First-principles data

RaAg2 [No. 227] was studied in r2SCAN, where its E_form equals -0.06 eV/atom.
Within r2SCAN, Li2Mo3Ir15 [No. 10] is found to have an E_form of -0.26 eV/atom.
In2TaIF6 [No. 147] was studied in r2SCAN+rVV10, where its E_form equals -2.58 eV/atom.
ThCl3 [P63/m] (no spin) was studied in r2SCAN, where its E_form equals -2.29 eV/atom.